DFT results

G0W0 from r2SCAN gives Li2CaSiO4 (I-42m) a computed Eg,dir − Eg (G0W0, no excitonic effects) of 0.48 eV.

G0W0 from r2SCAN gives MgPtO3 (R3c) a computed Eg,dir − Eg (G0W0, no excitonic effects) of 0.02 eV.

G0W0 from r2SCAN predicts that SnGe4O9 (C2) has a computed Eg,dir − Eg (G0W0, no excitonic effects) of 0.11 eV.

G0W0 from r2SCAN gives ilmenite-type NaBiO3 a computed Eg,dir − Eg (G0W0, no excitonic effects) of 0.14 eV.

G0W0 from r2SCAN gives Ti2SnO6 (P42/mnm) a computed Eg,dir − Eg (G0W0, no excitonic effects) of 0.00 eV.

G0W0 from r2SCAN gives YAsO3 (R3m) a computed Eg,dir − Eg (G0W0, no excitonic effects) of 0.19 eV.

G0W0 from r2SCAN predicts that Zn2GeSiN4 (P21) has a computed Eg,dir − Eg (G0W0, no excitonic effects) of 0.00 eV.

G0W0 from r2SCAN gives GeAsSe (Pnna) a computed Eg,dir − Eg (G0W0, no excitonic effects) of 0.09 eV.

G0W0 from r2SCAN gives HfGeO4 (I41/a) a computed Eg,dir − Eg (G0W0, no excitonic effects) of 0.13 eV.

G0W0 from r2SCAN predicts that zircon-type ZrSiO4 has a computed Eg,dir − Eg (G0W0, no excitonic effects) of 0.28 eV.

G0W0 from r2SCAN gives Cd4SeS3 (P-43m) a computed Eg,dir − Eg (G0W0, no excitonic effects) of 0.00 eV.

G0W0 from r2SCAN predicts that SbPO2F6 (P-1) has a computed Eg,dir − Eg (G0W0, no excitonic effects) of 0.04 eV.

G0W0 from r2SCAN predicts that In5As3S3 (Cm) has a computed Eg,dir − Eg (G0W0, no excitonic effects) of 0.00 eV.

G0W0 from r2SCAN predicts that RbHfF5 (Cmce) has a computed Eg,dir − Eg (G0W0, no excitonic effects) of 0.00 eV.

G0W0 from r2SCAN gives BaCaSi (Pnma) a computed Eg,dir − Eg (G0W0, no excitonic effects) of 0.00 eV.

G0W0 from r2SCAN gives Ba3La4O9 (R3) a computed Eg,dir − Eg (G0W0, no excitonic effects) of 0.00 eV.

G0W0 from r2SCAN gives α-Hf2O(PO4)2 (C2/m) a computed Eg,dir − Eg (G0W0, no excitonic effects) of 0.16 eV.

G0W0 from r2SCAN predicts that double perovskite Ba2ScNbO6 has a computed Eg,dir − Eg (G0W0, no excitonic effects) of 0.00 eV.

G0W0 from r2SCAN gives Hg2Mo2O7 (P2/c) a computed Eg,dir − Eg (G0W0, no excitonic effects) of 0.10 eV.

G0W0 from r2SCAN gives calcium ferrite-type MgAl2O4 (Pnma) a computed Eg,dir − Eg (G0W0, no excitonic effects) of 0.00 eV.

G0W0 from r2SCAN gives Ca2ScSbO6 (P21/c) a computed Eg,dir − Eg (G0W0, no excitonic effects) of 0.20 eV.

G0W0 from r2SCAN gives Tl2SeS (Fmmm) a computed Eg,dir − Eg (G0W0, no excitonic effects) of 0.62 eV.

G0W0 from r2SCAN gives Ba3V4O13 (C2/c) a computed Eg,dir − Eg (G0W0, no excitonic effects) of 0.05 eV.

G0W0 from r2SCAN gives hafnon (HfSiO4) a computed Eg,dir − Eg (G0W0, no excitonic effects) of 0.39 eV.